When the (10-2) surface of TiSe3 in P21/m is calculated with r2SCAN+D4, the surface energy is 0.26 J/m².